{"compound": "orthorhombic Pd₂Au₅Zn", "space_group": "Pbam", "system": "Ga_Au defect (site 3 of 3), on 1 of 20 sublattice sites", "method": "r2SCAN+rVV10", "average DOS within approximately ±0.4 eV of the Fermi level [states/eV per atom]": 0.241}
{"compound": "tetragonal RbMgSb", "space_group": "P4/nmm", "method": "r2SCAN+D3(BJ)", "calculated VBM–CBM gap [eV]": 1.48}
{"compound": "CsCuF3", "space_group": "P4/mbm", "system": "(101) surface, 8.4 Å film", "method": "r²SCAN", "EA [eV]": 5.12}
{"compound": "CoNi2", "space_group": "I41/amd", "system": "(001) surface, 15.5 Å film", "method": "MEAM (force field)", "surface energy γ [J/m²]": 1.99}
{"compound": "tetragonal silver gallium telluride (AgGaTe₂)", "space_group": "P4̄m2", "system": "Mg_Ag defect, on 1 of 8 sublattice sites", "method": "GGA-PBEsol", "substitution energy [eV]": -0.96}
{"compound": "rock-salt indium arsenide(110)", "space_group": "Fm3̄m", "system": "16.0 Å thick layer", "method": "GGA-PBEsol", "average DOS within approximately ±0.2 eV of the Fermi level [states/eV per atom]": 0.589}
{"compound": "triclinic hilgardite (Ca₂H₂B₅O₁₀Cl)", "space_group": "P1", "system": "neutral V_O defect (site 5 of 10), relative to the pure elements, supercell of 40 atoms", "method": "PBEsol+D3(BJ)", "remark": "doubtful: it includes the strain energy of another functional's geometry", "defect formation energy [eV]": 6.33}
{"compound": "RbTlCdSe2", "space_group": "C2/m", "system": "(010) surface, 4.4 Å film", "method": "r²SCAN", "remark": "doubtful: it includes the strain energy of another functional's geometry", "surface energy γ [J/m²]": 0.27}